First-principles data

At the PET-OMat-S (machine-learned potential) level, Ru substituting for P in Ag3PSe4 (Pmn21) (1 in 4) shows a ΔE_sub of 0.94 eV.
According to PBEsol, a Zn atom occupying a Pd lattice site in PdSe2 (Pa-3, no. 205) (1 in 8) has a ΔE_sub of 0.16 eV.
According to MS1, an In atom occupying a Ge lattice site (site 1 of 5) in ordered Sn0.25Ge0.75Se0.875Te0.125 (Cm, no. 8) (1 in 12) (remark: doubtful: it includes the strain energy of another functional's geometry) has a ΔE_sub of -0.19 eV.
According to PBEsol, a Na atom occupying a Li lattice site (site 2 of 2) in Li2LaYTe4 (P2/m, no. 10) (1 in 8) has a ΔE_sub of 0.13 eV.
According to LDA, a Zr atom occupying a Nb lattice site in NbVF6 (Fm-3m, no. 225) (1 in 4) (remark: not the ground state) has a ΔE_sub of -3.66 eV.
According to LDA, Au substituting for Zr in 1T-ZrTe2 (P-3m1) (1 in 9) (remark: doubtful: it includes the strain energy of another functional's geometry) has a ΔE_sub of 3.94 eV.
According to HSE06, a Ni atom occupying a Pd lattice site in NbPdSi (Pnma, no. 62) (1 in 8) has a ΔE_sub of 0.23 eV.
According to r2SCAN, a Pb atom occupying a Tl lattice site in TlCl (Fm-3m, no. 225) (1 in 16) has a ΔE_sub of 1.46 eV.
According to r2SCAN+rVV10, a Zr atom occupying a Hf lattice site in BaPbHf2O6 (Amm2, no. 38) (1 in 6) (remark: doubtful: it includes the strain energy of another functional's geometry) has a ΔE_sub of 0.27 eV.
At the r2SCAN level, an Ir atom occupying a Zn lattice site in ZnTe (F-43m, no. 216) (1 in 16) shows a ΔE_sub of 2.90 eV.
At the r2SCAN+D3(BJ)-ATM level, a P atom occupying an As lattice site in Ag2VAsO6 (P-1, no. 2) (1 in 4) (remark: doubtful: it includes the strain energy of another functional's geometry) shows a ΔE_sub of -3.94 eV.
At the HSE06 level, a Si atom occupying a Cu lattice site (site 1 of 2) in kesterite Cu2ZnSnSe4 (1 in 8) (remark: doubtful: it includes the strain energy of another functional's geometry) shows a ΔE_sub of 3.43 eV.